{"formula": "Na2BaCd2Sn2", "sg": "R-3m, no. 166", "xc": "r2SCAN meta-GGA", "reflectance (450 nm) [%]": 50, "reflectance (550 nm) [%]": 45, "reflectance (633 nm) [%]": 44, "reflectance (650 nm) [%]": 45}
{"formula": "LaRhAs", "sg": "P63/mmc, no. 194", "xc": "r2SCAN meta-GGA", "reflectance (450 nm) [%]": 41, "reflectance (550 nm) [%]": 43, "reflectance (633 nm) [%]": 48, "reflectance (650 nm) [%]": 49}
{"formula": "C6H17Cl2N3O5Pt", "sg": "P-1, no. 2", "xc": "r2SCAN+rVV10 shifted to the HSE06 gap", "refractive index at 589 nm (at 34° from b)": 1.71, "refractive index at 589 nm (at 27° from c)": 1.77, "refractive index at 589 nm (at 26° from a)": 1.81}
{"formula": "InAsO4", "sg": "Cmcm, no. 63", "xc": "HSE06 hybrid DFT", "calculated least direct gap [eV]": 3.67, "calculated band gap with spin-orbit coupling [eV]": 3.49}
{"formula": "YNbCo2Sb2", "sg": "Pmn21, no. 31", "case": "121Sb Mössbauer spectrum", "xc": "r2SCAN meta-GGA", "mean isomer shift against InSb [mm/s]": 2.60}
{"formula": "Zr(PO4)F", "sg": "C2/c, no. 15", "xc": "r2SCAN meta-GGA", "electron density of states mass [m_e]": 3.7, "effective density of conduction states at 300 K [per cm³]": 1.8e+20, "distance to the next conduction band [eV]": 0.23, "hole mass [m_e]": 5.9, "hole density of states mass [m_e]": 12, "effective density of valence states at 300 K [per cm³]": 9.9e+20}
{"formula": "CaIr2Al2", "sg": "P4/nmm", "xc": "r2SCAN meta-GGA", "states at the Fermi level per eV per atom of its element (Ca 3d)": 0.16, "states at the Fermi level per eV per atom of its element (Ir 5d)": 0.29, "states at the Fermi level per eV per atom of its element (Al 3p)": 0.29}
{"formula": "Gd3CoAl3Ge2", "sg": "P-62m, no. 189", "xc": "r2SCAN meta-GGA", "electrons per atom (filled shells, Al 3p)": 2.1, "band centre from the Fermi level (filled shells, Al 3p) [eV]": -3.27, "electrons per atom (filled shells, Ge 4s)": 1.3, "band centre from the Fermi level (filled shells, Ge 4s) [eV]": -8.92, "electrons per atom (filled shells, Ge 4p)": 3.0, "band centre from the Fermi level (filled shells, Ge 4p) [eV]": -2.75}
{"formula": "Zr3NiRhIrAl3", "sg": "P-6, no. 174", "xc": "r2SCAN meta-GGA", "field gradient Vzz (Zr) [×10²¹ V/m²]": 5.54, "field gradient's asymmetry (Zr)": 0.41, "quadrupole coupling size (Zr) [MHz]": 23.6, "highest NQR line (Zr) [MHz]": 6.86, "field gradient Vzz (Ni) [×10²¹ V/m²]": 2.66, "field gradient's asymmetry (Ni)": 0.00}
{"formula": "Sc2MgHfP4", "sg": "P2/m, no. 10", "xc": "r2SCAN meta-GGA", "volume [Å³ per atom]": 18.7}
{"formula": "Sm2(CN2)3", "sg": "C2/m, no. 12", "xc": "r2SCAN meta-GGA", "elastic constant (C46) [GPa]": -0.1}
{"formula": "Ba3Sr(C2O4)4", "sg": "P1, no. 1", "xc": "r2SCAN meta-GGA", "nearest neighbours (C–O) [Å]": 1.25, "nearest neighbours (Sr–O) [Å]": 2.58, "nearest neighbours (Ba–O) [Å]": 2.72}
{"formula": "Ba6Tl5", "sg": "Immm, no. 71", "xc": "r2SCAN meta-GGA", "sizes of spin moments (with spin-orbit coupling, Tl) [μB]": 0.34, "net spin moment (with spin-orbit coupling) [μB per formula unit]": 1.06}
{"formula": "ZrFe3Ge2", "sg": "P63/mmc", "xc": "r2SCAN meta-GGA", "elastic constant (C11) [GPa]": 226, "elastic constant (C12) [GPa]": 152, "elastic constant (C13) [GPa]": 66.4, "elastic constant (C33) [GPa]": 207, "elastic constant (C44) [GPa]": 77.8}
{"formula": "Ba3Zn8Ga3", "sg": "C2/m, no. 12", "xc": "r2SCAN meta-GGA", "permittivity at 633 nm (ε1)": -1.3, "permittivity at 633 nm (ε2)": 23}
{"formula": "Ta6CoRh5", "sg": "Immm", "xc": "r2SCAN meta-GGA", "sizes of spin moments (with spin-orbit coupling, Co) [μB]": 1.20, "net spin moment (with spin-orbit coupling) [μB per formula unit]": 0.48}
{"formula": "Zn3(OH)2F4", "sg": "Pnnm, no. 58", "xc": "r2SCAN meta-GGA", "energy of formation [eV per atom]": -2.02}
{"formula": "Na14Mg2S9", "sg": "P-3", "xc": "HSE06 hybrid DFT", "calculated band gap [eV]": 3.59}
{"formula": "Ba2GaRuO6", "sg": "Fm-3m, no. 225", "xc": "r2SCAN meta-GGA", "net moment [μB per atom]": 0.00}
{"formula": "V3PtBe8", "sg": "P3m1, no. 156", "xc": "r2SCAN meta-GGA", "volume [Å³ per atom]": 9.7}
{"formula": "Fe3O4", "sg": "P2/m, no. 10", "xc": "r2SCAN+U shifted to the HSE06 gap", "refractive index at 589 nm (at 10° from a)": 2.02, "refractive index at 589 nm (nearly perpendicular to the ab plane)": 2.31, "refractive index at 589 nm (along b)": 2.32, "measured": "Fe3O4 (inverse spinel, Fd-3m): refractive index = 2.42"}
{"formula": "K3VSi2O7", "sg": "Cmcm, no. 63", "xc": "r2SCAN+U", "hole mass (along a) [m_e]": 4.7, "hole mass (along b) [m_e]": 14, "hole mass (along c) [m_e]": 24}
{"formula": "LiTlHfCl6", "sg": "P-31c, no. 163", "xc": "r2SCAN+rVV10", "electron mass (in the ab plane) [m_e]": 1.8, "electron mass (along c) [m_e]": 1.1}
{"formula": "LaWON2", "sg": "P21/c, no. 14", "xc": "r2SCAN meta-GGA", "bulk modulus [GPa]": 227}
{"formula": "LaW2Ge2C", "sg": "P4/mmm, no. 123", "xc": "r2SCAN meta-GGA", "field gradient Vzz (La) [×10²¹ V/m²]": -11.8, "field gradient's asymmetry (La)": 0.00, "quadrupole coupling size (La) [MHz]": 59.0, "highest NQR line (La) [MHz]": 12.6, "field gradient Vzz (W) [×10²¹ V/m²]": 40.3, "field gradient's asymmetry (W)": 0.80}
{"formula": "TlPbScCl6", "sg": "P-31c", "xc": "r2SCAN+rVV10", "energy above hull [meV/atom]": 44, "cohesive energy [eV/atom]": 3.80, "density [g/cm³]": 4.02, "formation energy with spin-orbit coupling [eV/atom]": -1.791}
{"formula": "CsZnScSe3", "sg": "Cmcm, no. 63", "xc": "r2SCAN+rVV10", "mean electron mass [electron masses]": 1.00}
{"formula": "InHfTe2", "sg": "R3m", "xc": "r2SCAN+rVV10", "electrons per atom (filled shells, In 5s)": 1.8, "band centre from the Fermi level (filled shells, In 5s) [eV]": -4.35, "electrons per atom (filled shells, In 5p)": 1.3, "electrons per atom (filled shells, Hf 5d)": 3.0, "electrons per atom (filled shells, Te 5s)": 1.7, "band centre from the Fermi level (filled shells, Te 5s) [eV]": -11.98}
{"formula": "La2Ni4ZnGe3", "sg": "P-4m2, no. 115", "xc": "r2SCAN meta-GGA", "electrons per atom (filled shells, La 5d)": 2.3, "band centre from the Fermi level (filled shells, La 5d) [eV]": -2.73, "electrons per atom (filled shells, La 4f)": 0.2, "band centre from the Fermi level (filled shells, La 4f) [eV]": -1.82, "electrons per atom (filled shells, Ni 3d)": 8.9, "band centre from the Fermi level (filled shells, Ni 3d) [eV]": -1.88}
{"formula": "Ba2AuSn3", "sg": "Fmmm, no. 69", "xc": "r2SCAN meta-GGA", "volume [Å³ per atom]": 33.8}
{"formula": "TlNpNbO6", "sg": "P-31c, no. 163", "xc": "r2SCAN meta-GGA", "sizes of spin moments (with spin-orbit coupling, Np) [μB]": 0.93, "net spin moment (with spin-orbit coupling) [μB per formula unit]": 0.94}
{"formula": "VSn", "sg": "I4/mmm, no. 139", "xc": "r2SCAN meta-GGA", "bulk modulus [GPa]": 88}